According to Boltzmann equation in PET-MAD, on a structure that the potential relaxed and DFT didn't, TiGe$_2$O$_6$ [P$\bar{3}$1m] (temperature: 300, grain: 20) has a κ$_C$/(κ$_P$ + κ$_C$) at 300 K (phonon BTE, ML potential) of 5.05 %, a relative contribution of four-phonon processes to the scattering of heat-carrying modes at 300 K, from the Boltzmann transport equation with a machine-learned potential of 3.4 %, a phonon MFP at 50% of cumulative κ$_L$ at 300 K from the Boltzmann transport equation with an MLIP of 22.0 nm, a κ$_L$ along a at 300 K (MLIP, BTE) of 11.93 W/m-K, a MLIP-BTE κ$_l$ ∥ b at 300 K of 11.93 W/m-K and a c-axis phonon thermal conductivity κ$_{ph}$ at T = 300 K (Boltzmann transport equation, MLFF) of 11.44 W/m-K.
According to Boltzmann equation in PET-MAD, on a structure that the potential relaxed and DFT didn't, Sn$_7$BaS$_8$ [Cm] (temperature: 300) has a κ$_C$/(κ$_P$ + κ$_C$) at 300 K (phonon BTE, ML potential) of 23.22 %, a relative contribution of four-phonon processes to the scattering of heat-carrying modes at 300 K, from the Boltzmann transport equation with a machine-learned potential of 11.0 %, a phonon MFP at 50% of cumulative κ$_L$ at 300 K from the Boltzmann transport equation with an MLIP of 14.8 nm, a κ$_L$ along a at 300 K (MLIP, BTE) of 1.00 W/m-K, a MLIP-BTE κ$_l$ ∥ b at 300 K of 1.29 W/m-K and a c-axis phonon thermal conductivity κ$_{ph}$ at T = 300 K (Boltzmann transport equation, MLFF) of 0.46 W/m-K.
According to Boltzmann equation in PET-MAD, on a structure that the potential relaxed and DFT didn't, Ba3AlN3 [P63/m] (temperature: 300) has a κ$_C$/(κ$_P$ + κ$_C$) at 300 K (phonon BTE, ML potential) of 10.04 %, a relative contribution of four-phonon processes to the scattering of heat-carrying modes at 300 K, from the Boltzmann transport equation with a machine-learned potential of 13.9 %, a phonon MFP at 50% of cumulative κ$_L$ at 300 K from the Boltzmann transport equation with an MLIP of 17.1 nm, a κ$_L$ along a at 300 K (MLIP, BTE) of 1.60 W/m-K, a MLIP-BTE κ$_l$ ∥ b at 300 K of 1.60 W/m-K and a c-axis phonon thermal conductivity κ$_{ph}$ at T = 300 K (Boltzmann transport equation, MLFF) of 2.91 W/m-K.
According to Boltzmann equation in PET-MAD, on a structure that the potential relaxed and DFT didn't, PbPdZr [F$\bar{4}$3m] (temperature: 300) has a κ$_C$/(κ$_P$ + κ$_C$) at 300 K (phonon BTE, ML potential) of 0.41 %, a relative contribution of four-phonon processes to the scattering of heat-carrying modes at 300 K, from the Boltzmann transport equation with a machine-learned potential of 6.9 %, a phonon MFP at 50% of cumulative κ$_L$ at 300 K from the Boltzmann transport equation with an MLIP of 145.6 nm, a κ$_L$ along a at 300 K (MLIP, BTE) of 10.84 W/m-K, a MLIP-BTE κ$_l$ ∥ b at 300 K of 10.84 W/m-K and a c-axis phonon thermal conductivity κ$_{ph}$ at T = 300 K (Boltzmann transport equation, MLFF) of 10.84 W/m-K.
According to Boltzmann equation in PET-MAD, on a structure that the potential relaxed and DFT didn't, V$_2$ZnMg$_2$O$_8$ [I$\bar{4}$] (temperature: 300) has a κ$_C$/(κ$_P$ + κ$_C$) at 300 K (phonon BTE, ML potential) of 52.47 %, a relative contribution of four-phonon processes to the scattering of heat-carrying modes at 300 K, from the Boltzmann transport equation with a machine-learned potential of 8.8 %, a phonon MFP at 50% of cumulative κ$_L$ at 300 K from the Boltzmann transport equation with an MLIP of 6.5 nm, a κ$_L$ along a at 300 K (MLIP, BTE) of 1.72 W/m-K, a MLIP-BTE κ$_l$ ∥ b at 300 K of 1.72 W/m-K and a c-axis phonon thermal conductivity κ$_{ph}$ at T = 300 K (Boltzmann transport equation, MLFF) of 1.05 W/m-K.
At the Boltzmann equation in PET-MAD, on a structure that the potential relaxed and DFT didn't level, W$_6$HfO$_{14}$ [P3] (temperature: 300, grain: 50) shows a κ$_C$/(κ$_P$ + κ$_C$) at 300 K (phonon BTE, ML potential) of 1.18 %, a relative contribution of four-phonon processes to the scattering of heat-carrying modes at 300 K, from the Boltzmann transport equation with a machine-learned potential of 2.1 %, a phonon MFP at 50% of cumulative κ$_L$ at 300 K from the Boltzmann transport equation with an MLIP of 139.6 nm, a κ$_L$ along a at 300 K (MLIP, BTE) of 17.71 W/m-K, a MLIP-BTE κ$_l$ ∥ b at 300 K of 17.71 W/m-K and a c-axis phonon thermal conductivity κ$_{ph}$ at T = 300 K (Boltzmann transport equation, MLFF) of 15.88 W/m-K.
At the Boltzmann equation in PET-MAD, on a structure that the potential relaxed and DFT didn't level, Ru2GeSi [P21] (temperature: 300) shows a κ$_C$/(κ$_P$ + κ$_C$) at 300 K (phonon BTE, ML potential) of 2.00 %, a relative contribution of four-phonon processes to the scattering of heat-carrying modes at 300 K, from the Boltzmann transport equation with a machine-learned potential of 6.8 %, a phonon MFP at 50% of cumulative κ$_L$ at 300 K from the Boltzmann transport equation with an MLIP of 35.9 nm, a κ$_L$ along a at 300 K (MLIP, BTE) of 6.75 W/m-K, a MLIP-BTE κ$_l$ ∥ b at 300 K of 7.10 W/m-K and a c-axis phonon thermal conductivity κ$_{ph}$ at T = 300 K (Boltzmann transport equation, MLFF) of 6.85 W/m-K.
According to Boltzmann equation in PET-MAD, on a structure that the potential relaxed and DFT didn't, cadmium(II) sulfide [F$\bar{4}$3m] (temperature: 300) has a κ$_C$/(κ$_P$ + κ$_C$) at 300 K (phonon BTE, ML potential) of 1.33 %, a relative contribution of four-phonon processes to the scattering of heat-carrying modes at 300 K, from the Boltzmann transport equation with a machine-learned potential of 42.8 %, a phonon MFP at 50% of cumulative κ$_L$ at 300 K from the Boltzmann transport equation with an MLIP of 158.7 nm, a κ$_L$ along a at 300 K (MLIP, BTE) of 13.66 W/m-K, a MLIP-BTE κ$_l$ ∥ b at 300 K of 13.66 W/m-K and a c-axis phonon thermal conductivity κ$_{ph}$ at T = 300 K (Boltzmann transport equation, MLFF) of 13.66 W/m-K. As measured, CdS (greenockite, P63mc) has a thermal conductivity of 14 W/(m K) (in the basal plane) and a thermal conductivity of 16 W/(m K) (along c).
At the Boltzmann equation in PET-MAD, on a structure that the potential relaxed and DFT didn't level, BeZnSe$_2$ [P$\bar{4}$m2] (temperature: 300) shows a κ$_C$/(κ$_P$ + κ$_C$) at 300 K (phonon BTE, ML potential) of 0.17 %, a relative contribution of four-phonon processes to the scattering of heat-carrying modes at 300 K, from the Boltzmann transport equation with a machine-learned potential of 8.6 %, a phonon MFP at 50% of cumulative κ$_L$ at 300 K from the Boltzmann transport equation with an MLIP of 127.8 nm, a κ$_L$ along a at 300 K (MLIP, BTE) of 28.33 W/m-K, a MLIP-BTE κ$_l$ ∥ b at 300 K of 28.33 W/m-K and a c-axis phonon thermal conductivity κ$_{ph}$ at T = 300 K (Boltzmann transport equation, MLFF) of 20.32 W/m-K.
At the Boltzmann equation in PET-MAD, on a structure that the potential relaxed and DFT didn't level, Mo$_3$W$_3$Cs$_2$Se$_6$ [P$\bar{6}$] (temperature: 300) shows a κ$_C$/(κ$_P$ + κ$_C$) at 300 K (phonon BTE, ML potential) of 3.45 %, a relative contribution of four-phonon processes to the scattering of heat-carrying modes at 300 K, from the Boltzmann transport equation with a machine-learned potential of 13.7 %, a phonon MFP at 50% of cumulative κ$_L$ at 300 K from the Boltzmann transport equation with an MLIP of 15.0 nm, a κ$_L$ along a at 300 K (MLIP, BTE) of 0.45 W/m-K, a MLIP-BTE κ$_l$ ∥ b at 300 K of 0.45 W/m-K and a c-axis phonon thermal conductivity κ$_{ph}$ at T = 300 K (Boltzmann transport equation, MLFF) of 4.71 W/m-K.
According to Boltzmann equation in PET-MAD, on a structure that the potential relaxed and DFT didn't, lanthanum stannate [Fd$\bar{3}$m] (temperature: 300) has a κ$_C$/(κ$_P$ + κ$_C$) at 300 K (phonon BTE, ML potential) of 7.46 %, a relative contribution of four-phonon processes to the scattering of heat-carrying modes at 300 K, from the Boltzmann transport equation with a machine-learned potential of 7.1 %, a phonon MFP at 50% of cumulative κ$_L$ at 300 K from the Boltzmann transport equation with an MLIP of 73.5 nm, a κ$_L$ along a at 300 K (MLIP, BTE) of 6.14 W/m-K, a MLIP-BTE κ$_l$ ∥ b at 300 K of 6.14 W/m-K and a c-axis phonon thermal conductivity κ$_{ph}$ at T = 300 K (Boltzmann transport equation, MLFF) of 6.14 W/m-K.
According to Boltzmann equation in PET-MAD, on a structure that the potential relaxed and DFT didn't, TaCu$_2$LiSe$_4$ [P$\bar{4}$2m] (temperature: 300) has a κ$_C$/(κ$_P$ + κ$_C$) at 300 K (phonon BTE, ML potential) of 1.32 %, a relative contribution of four-phonon processes to the scattering of heat-carrying modes at 300 K, from the Boltzmann transport equation with a machine-learned potential of 20.2 %, a phonon MFP at 50% of cumulative κ$_L$ at 300 K from the Boltzmann transport equation with an MLIP of 68.9 nm, a κ$_L$ along a at 300 K (MLIP, BTE) of 6.01 W/m-K, a MLIP-BTE κ$_l$ ∥ b at 300 K of 6.01 W/m-K and a c-axis phonon thermal conductivity κ$_{ph}$ at T = 300 K (Boltzmann transport equation, MLFF) of 2.34 W/m-K.
According to Boltzmann equation in PET-OMat, on a structure that the potential relaxed and DFT didn't, VMg$_4$O$_5$ [P$\bar{3}$m1] (temperature: 300) has a κ$_C$/(κ$_P$ + κ$_C$) at 300 K (phonon BTE, ML potential) of 3.62 %, a relative contribution of four-phonon processes to the scattering of heat-carrying modes at 300 K, from the Boltzmann transport equation with a machine-learned potential of 8.3 %, a phonon MFP at 50% of cumulative κ$_L$ at 300 K from the Boltzmann transport equation with an MLIP of 16.8 nm, a κ$_L$ along a at 300 K (MLIP, BTE) of 20.45 W/m-K, a MLIP-BTE κ$_l$ ∥ b at 300 K of 20.45 W/m-K and a c-axis phonon thermal conductivity κ$_{ph}$ at T = 300 K (Boltzmann transport equation, MLFF) of 13.61 W/m-K.
According to Boltzmann equation in PET-OMat, on a structure that the potential relaxed and DFT didn't, nickel orthogermanate [Fd$\bar{3}$m] (temperature: 300) has a κ$_C$/(κ$_P$ + κ$_C$) at 300 K (phonon BTE, ML potential) of 1.77 %, a relative contribution of four-phonon processes to the scattering of heat-carrying modes at 300 K, from the Boltzmann transport equation with a machine-learned potential of 3.0 %, a phonon MFP at 50% of cumulative κ$_L$ at 300 K from the Boltzmann transport equation with an MLIP of 114.8 nm, a κ$_L$ along a at 300 K (MLIP, BTE) of 29.67 W/m-K, a MLIP-BTE κ$_l$ ∥ b at 300 K of 29.67 W/m-K and a c-axis phonon thermal conductivity κ$_{ph}$ at T = 300 K (Boltzmann transport equation, MLFF) of 29.67 W/m-K.
At the Boltzmann equation in PET-MAD, on a structure that the potential relaxed and DFT didn't level, MoZnN$_2$ [P6$_3$mc] (temperature: 300) shows a κ$_C$/(κ$_P$ + κ$_C$) at 300 K (phonon BTE, ML potential) of 0.52 %, a relative contribution of four-phonon processes to the scattering of heat-carrying modes at 300 K, from the Boltzmann transport equation with a machine-learned potential of 5.9 %, a phonon MFP at 50% of cumulative κ$_L$ at 300 K from the Boltzmann transport equation with an MLIP of 28.5 nm, a κ$_L$ along a at 300 K (MLIP, BTE) of 28.03 W/m-K, a MLIP-BTE κ$_l$ ∥ b at 300 K of 28.03 W/m-K and a c-axis phonon thermal conductivity κ$_{ph}$ at T = 300 K (Boltzmann transport equation, MLFF) of 10.28 W/m-K.
According to Boltzmann equation in PET-OMat, on a structure that the potential relaxed and DFT didn't, Hf$_7$CeO$_{16}$ [P1] (temperature: 300) has a κ$_C$/(κ$_P$ + κ$_C$) at 300 K (phonon BTE, ML potential) of 15.82 %, a relative contribution of four-phonon processes to the scattering of heat-carrying modes at 300 K, from the Boltzmann transport equation with a machine-learned potential of 6.3 %, a phonon MFP at 50% of cumulative κ$_L$ at 300 K from the Boltzmann transport equation with an MLIP of 17.2 nm, a κ$_L$ along a at 300 K (MLIP, BTE) of 3.37 W/m-K, a MLIP-BTE κ$_l$ ∥ b at 300 K of 4.89 W/m-K and a c-axis phonon thermal conductivity κ$_{ph}$ at T = 300 K (Boltzmann transport equation, MLFF) of 4.26 W/m-K.